{"formula": "the reaction Al(hfac)(CH3)2* → Al(hfac)(CH3)* + CH3* on Ru(0001)", "case": "hfac: hexafluoroacetylacetonate", "xc": "rev-vdW-DF2", "remark": "this method puts whole depositions too far uphill", "energy change of the surface reaction, each species adsorbed on its own [eV]": -0.87}
{"formula": "a-InGaZnO4 obtained at a quenching rate of 270 K ps⁻¹", "case": "H on metal at an O vacancy holding one H (charge -1; with two electrons trapped on metals)", "xc": "r²SCAN", "remark": "such values missed their lab check, which had only other elements; a learned potential made the glass; most sites may ionize in a larger cell; some sites aren't minima in HSE06; most sites include a lasting rearrangement of the glass; most sites are probably less stable than at charge +1", "mean abs(C_Q) for ²H over 22 sites [MHz]": 0.066, "²H C_Q magnitude (min. of 22 sites) [MHz]": 0.038, "magnitude of the ²H NQCC C_Q, highest of 22 sites [MHz]": 0.100, "1σ dispersion in the magnitude of C_Q (e²qQ/h) for ²H over 22 sites [MHz]": 0.019, "size of the quadrupole coupling C_Q of ²H (mean over the 6 sites where it's bonded to 1 Ga) [MHz]": 0.076, "size of the quadrupole coupling C_Q of ²H (mean over the 3 sites where it's bonded to 1 Ga and 1 Zn) [MHz]": 0.067}
{"formula": "orthorhombic SiY", "sg": "Cmcm, #63", "case": "missing Si atom", "xc": "r²SCAN", "remark": "it's magnetic in only some functionals", "relaxation volume V_rel calculated with a supercell of 192 lattice sites [Å3]": 0.1, "shortest vacancy–Si distance [Å]": 2.51}
{"formula": "gaseous ZnCl2 in the saturated vapor over solid ZnCl2", "case": "framework structure, space group P21/c, 12 formula units per primitive cell", "xc": "r²SCAN+rVV10//rev-vdW-DF2", "remark": "the same calculation in rev-vdW-DF2 missed its lab check on differences between like compounds; melting and decomposition are ignored", "vapour-phase mole fraction at the temperature where the vapour pressure reaches 1 Torr": 0.98}
{"formula": "Ir adatom on Mo(211)", "xc": "RPBE", "remark": "the same calculation in r2SCAN+rVV10 missed its lab check on metal adatoms", "adatom adsorption energy, E_ads = E(slab+atom) − E(slab) − E(atom) [eV]": -6.790}
{"formula": "gas-phase silylation reaction InCl3 + Si2H6 → In(SiH3)Cl2 + SiH3Cl", "xc": "PBE0-D3(BJ)//ωB97X-D3(BJ)", "remark": "not checked against measurements", "enthalpy change of the reaction at 298 K [kJ/mol]": -32.9}
{"formula": "CoCl2(10-14) surface", "case": "reaction Co(py)* + 2 Cl* → Co vacancy + CoCl2(py)(g) (py = pyridine) at a top Co atom (originally bonded to 5 Cl), cell area 1.49 nm²", "xc": "HSE06-D3(BJ)//r²SCAN+rVV10", "remark": "not checked against measurements", "E_des of the etch product [eV]": 2.87}
{"formula": "beta-N4Si3", "case": "O–vacancy defect pair (O_N–v_N), charge +1, spin 1/2, on the N site with 3 Si at a mean 1.73 Å and the N site with 3 Si at a mean 1.74 Å, about Cs symmetry, nucleus: Si with 2 N at 1.76 Å, with the most spin", "xc": "PBEsol on HSE06 geometries", "remark": "this charge is never the stable one", "local spin population from Voronoi analysis [electrons]": 0.226}
{"formula": "one Ar atom on free-standing graphene with a single C vacancy", "case": "at the transition state for passing through", "xc": "RPBE-D3(0) on r²SCAN+rVV10 geometries", "magnetic moment from the integrated net spin density [μ_B]": 0.00, "size of the largest atomic moment that opposes the main one (in its PAW sphere) [μB]": 0.20, "size of the largest atomic moment (in its PAW sphere) [μB]": 0.37}
{"formula": "hydroxylated MgO(111), with 13.1 bridging OH per nm²", "case": "N atom (in C6H6N; bonded to H and C, and to 3 Mg of the surface; donating 2 H bonds to O) of the adsorbed product of the step OH* + aniline → NHPh* + H2O, coverage 1.09 per nm²", "xc": "r²SCAN ΔSCF on r²SCAN+rVV10 geometries", "remark": "the product may have lower forms", "N 1s BE (vs. E_vac of the adsorbate-free surface, one-point calibration to experiment) [eV]": 400.10}
{"formula": "the reaction AlH2(CH3CH(CH3)O)* → AlH(CH3CH(CH3)O)* + H* on Al-terminated Al3Ti(110)", "xc": "harmonic transition-state theory on RPBE//rev-vdW-DF2", "200 °C forward rate constant, log10(k/s⁻¹)": 9.3, "300 °C forward rate constant, log10(k/s⁻¹)": 10.0, "400 °C forward rate constant, log10(k/s⁻¹)": 10.6, "log10 of the reverse reaction rate per site in s⁻¹ at unit coverages and 300 °C": 10.6, "log10 of the reactive sticking probability at 300 °C": 0.0}
{"formula": "AlH(CH3)Cl adsorbed on NiAl(110) exposing both Al and Ni atoms", "xc": "detailed balance with unit sticking on r²SCAN+rVV10//rev-vdW-DF2", "remark": "the same calculation in rev-vdW-DF2 missed its lab check on binding energies", "log10 of the rate constant for desorption in s⁻¹ at 200 °C": -6.1, "log10 of the rate constant for desorption in s⁻¹ at 300 °C": -2.1, "log10 of the rate constant for desorption in s⁻¹ at 400 °C": 0.7}
{"formula": "methylated amorphous SiO2 (a model of SiOCH), with 2.8 Si-CH3 and 1.4 OH per nm²", "case": "pentakis(dimethylamido)tantalum adsorbed on a full inhibitor layer of (dimethylamino)trimethylsilane (bound by SiMe3(NMe2) + H* → SiC3H9* + C2H7N; 0.7 per nm²), 1.45 nm² cell, gas at 10 Pa", "xc": "transition-state theory on optB88-vdW//r²SCAN+rVV10", "remark": "not checked against measurements; one patch of a glass that a learned potential made; the slab may have a lower form; with estimated vibrations", "base-10 logarithm of the equilibrium fractional coverage of the intact adsorbate at 250 °C, without reactions": -5.9}
{"formula": "hydrogen interstitial (H_i) in amorphous Ga2O3", "case": "independent structural model 5 with 180 atoms", "xc": "r²SCAN + transition-state theory", "remark": "a learned potential made the glass; not checked against measurements", "kinetic isotope effect for diffusion, DH/DD, at 100 °C": 1.8, "kinetic isotope effect for diffusion, DH/DD, at 200 °C": 1.5, "kinetic isotope effect for diffusion, DH/DD, at 300 °C": 1.5, "kinetic isotope effect for diffusion, DH/DD, at 400 °C": 1.4}
{"formula": "the gas-phase ligand exchange Ni(CH2CHCH2)Cp + AlH3 → NiHCp + AlH2(CH2CHCH2)", "xc": "PW6B95-D3(BJ)//ωB97X-D3(BJ)", "remark": "not checked against measurements; spin-contaminated", "TS enthalpy at 298 K relative to separated reactants (singlet pathway, step 1 of 2) [kJ/mol]": -12.2}
{"formula": "hexagonal NNb", "sg": "P-6m2, #187", "case": "vacancy-mediated Si diffusion, replacing nitrogen, with a nitrogen-site vacancy as its partner", "xc": "r²SCAN", "remark": "not checked against measurements; activation energies built on it missed their lab check", "activation energy for migration within the (001) plane [eV]": 3.76, "upper limit on the migration energy for diffusion in all three dimensions [eV]": 5.88, "peak energy of the highest impurity–vacancy exchange step, measured from the most strongly bound impurity–vacancy pair [eV]": 2.29}
{"formula": "amorphous Ga-Zn oxide (Ga:Zn = 1:1)", "case": "O atom (neighbours Ga at 1.80 Å (which has 4 O), Ga at 1.86 Å (3 O), Zn at 2.03 Å (5 O); 3.07 Å from the defect) at an O vacancy (charge +1; the missing O was bonded to 2 Ga and 1 Zn; nearest metals Ga at 1.7 Å, Ga at 2.9 Å, Zn at 3.0 Å, Ga at 3.0 Å and Ga at 3.7 Å)", "xc": "r²SCAN", "remark": "a learned potential made the glass; this form is never the stable one in HSE06", "s-orbital spin population in the atom's PAW sphere [electrons]": 0.006, "p-orbital spin population in the atom's PAW sphere [electrons]": 0.044}
{"formula": "the gas-phase dissociation ZnH(SiH3) → ZnH + SiH3", "xc": "PBE0-D3(BJ)//ωB97X-D3(BJ)", "remark": "not checked against measurements", "D_0 [eV]": 2.84}
{"formula": "third transition state for Si–N bond cleavage by aqueous HF2⁻ in the silicon nitride cluster model Si(NH2)F2-NH2", "case": "3 further explicit waters, etchant at 1 mol/L, associative path; at this point: Si-F forms", "xc": "ωB97M-V/SMD//B3LYP-D4", "Si(central)–N(leaving) Wiberg index": 0.46, "IAO atomic charge at the Si centre [e]": 1.94, "leaving-nitrogen IAO charge [e]": -0.77, "Wiberg bond index (WBI) for the incipient Si–F bond": 0.13}
{"formula": "substitutional nitrogen impurity (N_O) in an amorphous oxide of In and Ga in the atomic ratio 1:5", "case": "n-type limit (EF at the CBM), ½N2 and ½O2 reservoirs, O site with pre-defect bonds to Ga of 1.89, 1.93, 2.06 and 2.28 Å", "xc": "HSE06", "remark": "a learned potential made the glass; not checked against measurements, and a related check on crystals missed; one site in one model; includes a lasting rearrangement of the glass", "formation energy in charge state +1 [eV]": 6.55}
{"formula": "amorphous HfO2 at zero adsorbate coverage", "case": "reaction Hf(HCOO)2* + HCOOH(g) → Hf(HCOO)3* + H* (on O) at a top Hf atom (originally bonded to 5 O), cell area 1.19 nm²", "xc": "HSE06-D3(BJ)//r²SCAN+rVV10", "remark": "not checked against measurements; a state may be metastable; one patch of a glass that a learned potential made", "ΔE_uptake of the ligand [eV]": -0.85}
{"formula": "2H-MoS2", "sg": "P63/mmc, #194", "case": "substitutional Bi on the S site, atoms exchanged with reservoirs of the pure elements", "xc": "rev-vdW-DF2 with HSE06 band edges", "remark": "not converged with the cell's size; not checked against measurements", "defect formation energy E^f for a mid-gap Fermi level [eV]": 2.19, "most stable charge state with the Fermi level at midgap [e]": -1}
{"formula": "amorphous La2O3", "case": "over 5 cells of 105 atoms", "xc": "PBE0-D3(BJ) on r²SCAN+rVV10 geometries", "remark": "a learned potential made the glass", "calculated median Γ–Γ gap including band-tail levels [eV]": 5.51}
{"formula": "amorphous 1:3:2 indium-gallium-zinc oxide", "case": "O atom (bonded to 2 Ga and 1 Zn; 3.95 Å from the defect) at an O vacancy holding one H (charge -1; as H on metal; the missing O was bonded to 3 Ga; nearest metals Ga at 1.4 Å, In at 2.1 Å, Zn at 2.4 Å, Ga at 3.3 Å and Ga at 3.4 Å)", "xc": "HSE06 on r²SCAN geometries", "remark": "such values missed their lab check; a learned potential made the glass; metals trap two of the electrons, and in HSE06 such forms are almost never as stable as charge +1", "¹⁷O C_Q [MHz]": 4.97}
{"formula": "rutile GeO2", "case": "interstitial N atom, dopant-favourable growth limit, μ_N − μ_N(elemental) = -1.03 eV", "xc": "r²SCAN with HSE06 band edges", "remark": "a lower state may be missing; not checked against measurements", "defect formation energy at the valence band maximum (q = +1) [eV]": 5.75, "defect formation energy at the valence band maximum (q = 0) [eV]": 7.45, "defect formation energy at the valence band maximum (q = -1) [eV]": 10.50, "defect formation energy E^f for a mid-gap Fermi level [eV]": 7.45}
{"formula": "wurtzite GaN", "sg": "P63mc, #186", "case": "substitutional Ti on the Ga site, charge 0, spin 1/2, about Cs symmetry, nucleus: Ti with 4 N at 1.99 to 2.04 Å, part of the defect and with the most spin", "xc": "DD-PBE0 on HSE06 geometries", "remark": "not checked against measurements", "⁴⁷Ti QCC [MHz]": 44.0}
{"formula": "isolated neutral Cs–Hg atom pair", "case": "collision treated classically, repulsive wall only, lowest state found, as a function of relative translational energy", "xc": "scalar-relativistic Hartree-Fock", "remark": "not checked against measurements", "diffusion cross-section Q⁽¹⁾ at E = 100 eV [Å²]": 6.23, "diffusion cross-section Q⁽¹⁾ at E = 300 eV [Å²]": 4.03, "diffusion cross-section Q⁽¹⁾ at E = 1000 eV [Å²]": 2.36, "diffusion cross-section Q⁽¹⁾ at E = 3000 eV [Å²]": 1.31}
{"formula": "outward H diffusion at CoSi(100) (Co/Si termination)", "case": "H coverage 10.3 atoms/nm² (8 per cell), most weakly bound atom moving from its most stable subsurface site (depth ≤ 2.15 Å) to its most stable surface site, the rest staying adsorbed", "xc": "RPBE on rescaled rev-vdW-DF2 geometries", "remark": "not checked against measurements; metastable, as a structure with two adatoms bonded lies lower", "overall barrier height excluding zero-point energy [eV]": 0.01}
{"formula": "GaAs (F-43m) with 6.25% of the Ga atoms replaced by Cd (1.4×10²¹ cm⁻³)", "case": "periodically doped with neutral impurities, r2SCAN cell parameters from before doping, excluding SOC", "xc": "LAK on r²SCAN geometries", "remark": "not checked against measurements", "rms hole–impurity matrix element times supercell volume at momentum transfer 0.78 Å⁻¹, 0.29 eV from the band edge [eV Å³]": 100}
{"formula": "a Ga vacancy with added H near the interface of amorphous SiO2 on amorphous InGaZnO4", "case": "2.6 Å into the amorphous InGaZnO4 from interface 1", "xc": "r²SCAN", "remark": "one site in one model; this method missed its lab check", "O-H bond distance, charge state +1 [Å]": 0.986, "harmonic wavenumber of the O-H stretching vibration for charge state +1 [cm⁻¹]": 3338, "anharmonic O–H stretching frequency, charge state +1 [cm⁻¹]": 3037, "harmonic ν̃(O–D) for defect charge +1 [cm⁻¹]": 2430, "anharmonic O-D stretch wavenumber at charge state +1 [cm⁻¹]": 2273}
{"formula": "Σ = 17 [1-10](334) symmetrical tilt boundary in diamond cubic silicon", "xc": "r²SCAN", "remark": "not checked against measurements", "ideal work of cleavage of the bulk crystal on the GB planes [J m⁻²]": 3.10}
{"formula": "a parallel bilayer of H-MoTe2 in AbA BcB stacking", "case": "at -2% biaxial strain, sites lettered from the bottom, anions in capitals", "xc": "rev-vdW-DF2", "remark": "not checked against measurements", "calculated bandgap energy [eV]": 0.9}